## β-Si3N4(0001) slab carrying 6.0 OH and 6.0 NH surface groups per nm², reaction O-H* + Hf(NMe2)4 → O-Hf(NMe2)3* + HNMe2 (Hf(NMe2)4 = tetrakis(dimethylamido)hafnium) at a full inhibitor layer of bis(dimethylamino)dimethylsilane (bound by SiMe2(NMe2)2 + H* → SiC4H12N* + C2H7N; 2.0 per nm²), lateral cell area: 1.50 nm²
r2SCAN+rVV10 results
remark: not checked against measurements; the separated products may be too high; the slab has a lower form
energy of the separated products relative to the separated reactants: 0.81 eV

## methylated amorphous SiO2 (a model of SiOCH), with 2.8 Si-CH3 and 1.4 OH per nm², reaction OH* + HexSH → C6H13S* + H2O (HexSH = hexanethiol), 1.45 nm² cell
ωB97M-V//r2SCAN+rVV10 with a CCSD(T) cluster correction results
remark: not checked against measurements; one patch of a glass that a learned potential made; the slab may have a lower form
reaction energy with the products still adsorbed, referenced to the separated reactants: -0.06 eV
energy of the separated products relative to the separated reactants: 0.27 eV
by-product desorption energy: 0.33 eV

## bare W(110), reaction AlMe2(OiPr) → AlC4H10O* + CH3* (AlMe2(OiPr) = isopropoxodimethylaluminium) at a full inhibitor layer of aniline (bound by aniline → C6H6N* + ½ H2; 2.0 per nm²), less one molecule per cell,, 1.48 nm² cell
rev-vdW-DF2//r2SCAN+rVV10 results
remark: not checked against measurements
reaction energy with the products still adsorbed, referenced to the separated reactants: -2.77 eV

## reaction Mo(CH2CHCH2)Cp(CO)2* + O* → Mo(CH2CHCH2)Cp(CO)* + CO2* on Mo(110)
r2SCAN+rVV10//rev-vdW-DF2 results
remark: this method puts whole depositions too far uphill
reaction energy at infinite separation of the adsorbed species: 1.50 eV

## the reaction BHOC(CH3)(CHC(CH3)(O))* → BOC(CH3)(CHC(CH3)(O))* + H* on Ir(111)
rev-vdW-DF2 results
remark: not checked against measurements
reaction energy at infinite separation of the adsorbed species: -0.67 eV

## formation of Mo(NH)(OH)Cl* and Cl* from Mo(NH)(OH)Cl2* on the Mo/N-terminated β-Mo2N(001) slab
optB88-vdW//rev-vdW-DF2 results
remark: this method puts whole depositions too far uphill; the program warned about an electronic state
reaction energy at infinite separation of the adsorbed species: 0.21 eV

## step HI* + Cl* → HCl* + I* on Ru(0001) with a preadsorbed Cl coverage of 7.9 nm⁻², simulation cell of 1.02 nm² in the surface plane
optB88-vdW//rev-vdW-DF2 results
remark: not checked against measurements; an adsorbed state may be short-lived
reaction energy at infinite separation of the adsorbed species: -0.43 eV

## the reaction C6H6* → CHCHCHCHCHCH* on Rh(111)
optB88-vdW//rev-vdW-DF2 results
remark: not checked against measurements
reaction energy at infinite separation of the adsorbed species: 0.89 eV

## amorphous HfO2 with 6.7 OH per nm², reaction O-[C6H11]* + Hf(NMe2)4 → O-Hf(NMe2)3* + [C6H11]NMe2 (Hf(NMe2)4 = tetrakis(dimethylamido)hafnium) at a full inhibitor layer of 3-hexyne (bound by hexyne + H* → C6H11*; 2.5 per nm²), less one molecule per cell,, 1.19 nm² cell
optB88-vdW//r2SCAN+rVV10 results
remark: not checked against measurements; one patch of a glass that a learned potential made
reaction energy with the products still adsorbed, referenced to the separated reactants: -1.77 eV

## the reaction CH3C(O)N* + O* → CH2C(O)N* + OH* on Cu(111)
rev-vdW-DF2 results
remark: not checked against measurements
reaction energy at infinite separation of the adsorbed species: 0.72 eV

## TiN(111), with a full layer of O in the places of the next N, and H on one O in three, reaction O-H* + Zr(NMe2)4 → O-Zr(NMe2)3* + HNMe2 (Zr(NMe2)4 = tetrakis(dimethylamido)zirconium), 0.93 nm² cell
optB88-vdW//r2SCAN+rVV10 results
remark: not checked against measurements
energy of the separated products relative to the separated reactants: -2.04 eV

## clean InP (110) facet, reaction Si (adatom) + In (top layer) → Si (top layer) + In (adatom) (an adatom's exchange into the top layer), 1.47 nm² slab cell
HSE06-D3(BJ)//r2SCAN+rVV10 results
remark: not checked against measurements
ΔrE: -1.22 eV

## CH3O* dissociation to HCHO* + H* over the hexagonal MoSi2(10-11) surface with Si termination
optB88-vdW//rev-vdW-DF2 results
remark: not checked against measurements
reaction energy at infinite separation of the adsorbed species: 0.23 eV

## Ni(CH3CH(CH3)NCHCHNC(CH3)CH3)* → Ni* + CH3CH(CH3)NCHCHNC(CH3)CH3* on NiAl(110) (mixed Al/Ni termination)
r2SCAN+rVV10//rev-vdW-DF2 results
remark: this method puts whole depositions too far uphill
reaction energy at infinite separation of the adsorbed species: 0.23 eV

## formation of cyclo[CCCHCHCH]* and H* from cyclo[CCHCHCHCH]* on the NiSi(111) facet with Ni/Si termination
optB88-vdW//rev-vdW-DF2 results
remark: not checked against measurements
reaction energy at infinite separation of the adsorbed species: -0.53 eV

## otherwise clean silicon (001)-(2×1) surface, reaction AsHC(CH3)3* → AsH* + H* + CH2C(CH3)2(g) (β-hydride elimination; the group's β H atom goes to a surface Si atom that is two bonds from its site) at the two atoms of one dimer (Si-AsHC(CH3)3 and Si-H), 2.36 nm² slab cell
r2SCAN+rVV10 results
remark: not checked against measurements; a bare dimer is flat rather than buckled in some state
reaction energy to the separated products: 1.16 eV
ΔE(ads. products), pre-desorption reaction energy: 0.87 eV
product desorption energy: 0.29 eV